BaCu2O2 [I4_1/amd, no. 141] | optB88-vdW | mean electron effective mass 0.32 m_e
InPO [C2/m, no. 12] | r2SCAN | mean electron effective mass 0.25 m_e
scheelite-type yttrium vanadate, -2.4% isotropic strain within the (100) plane | OFR2 (remark: doubtful) | mean electron effective mass 1.98 m_e
SrAg2Te2 [P-3m1, no. 164] | PBEsol | mean electron effective mass 0.09 m_e
La2AgAuO4 [P-1], -1% uniaxial strain along [010] | PBEsol | mean electron effective mass 0.55 m_e
OsO2F4 [P6_1, no. 169] | r2SCAN+D3(BJ) | mean electron effective mass 3.91 m_e
CH6BF4N3 [R3m], at 6 GPa | GAM | mean electron effective mass 2.08 m_e
CdTiSeO6 [P-31c, no. 163], at the lattice parameters of CdTiTeO6 | PBEsol | mean electron effective mass 0.46 m_e
AgS2TaO7 [Cmcm, no. 63], under biaxial strain of +1.6% in the (100) plane, other dimensions fixed | rev-vdW-DF2 (remark: doubtful) | mean electron effective mass 2.30 m_e
Ba2HfZrF12 [C222, no. 21], +0.5% isotropic strain within the (100) plane | r2SCAN (remark: doubtful: two programs disagree under PBEsol) | mean electron effective mass 8.40 m_e
tetrabromomethane [I-42m, no. 121], external pressure of 3 GPa | LDA | mean electron effective mass 0.75 m_e
Rb3NaAu2Sb2 [Pm, no. 6] | PBEsol | mean electron effective mass 0.33 m_e